Calculated properties

We ran r2SCAN on the N-Si pair (N_P–Si_In) in zincblende indium phosphide (charge +1, C3v symmetry, local vibrational mode: the 2nd highest of 6, 2-fold degenerate) and found that its harmonic vibrational frequency shift on substituting ³⁰Si for the defect's ²⁸Si is -6.0 1/cm and its ν_harm(¹⁵N) − ν_harm(¹⁴N) for isotopic substitution of the defect N is -5.1 1/cm.
When Ga on As's site next to interstitial H in zinc-blende GaAs (F-43m) (charge -1, Cs symmetry, local vibrational mode: the highest of 3, an asymmetric Ga-H-Ga stretch) is calculated with r2SCAN (remark: the cell may be too small; rough, as the stretch pulls hard on its neighbours), the deuterium isotopic shift Δν in the harmonic approximation (D substituted for the defect H) is -550.3 1/cm and the harmonic H/D frequency ratio with the defect's H replaced by D is 1.409.
We ran r2SCAN on the F-Li pair (F_N–Li_Ga) in wurtzite gallium nitride (P63mc, no. 186) (charge 0, Cs symmetry, local vibrational mode: the 5th highest of 6, in a phonon gap) (remark: its lab check passed, but had no case like this) and found that its harmonic frequency shift on replacing the defect's ⁷Li with ⁶Li is 8.2 1/cm and its harmonic ¹⁴N → ¹⁵N isotope shift for an N atom 1.97 Å from the defect Li atom is -3.3 1/cm.
When Cl on C's site next to P on Si's site in 4H-SiC (P63mc) (4H polytype, charge 0, Cs symmetry, local vibrational mode: the 2nd highest of 3, mostly of atoms other than the defect's P, in a phonon gap) is calculated with r2SCAN (remark: its lab check passed, but had no case like this), the Δν_harm (¹²C→¹³C, one C at 1.81 Å from defect P) is -17.4 1/cm.